First-principles data

a regular Si atom (as a self-trapping site) near the interface of SiO2 on Si3N4 (d = 5.4 Å from interface 1 into a-Si3N4, local coordination 4 × N) was studied in TASK (remark: one site in one model; shallow levels aren't counted; the carrier is trapped on other atoms nearby), where its stable charge state at the VBM of amorphous Si3N4 equals 0.00 e and its thermodynamically stable charge state for EF at the a-Si3N4 CBM equals -2 e.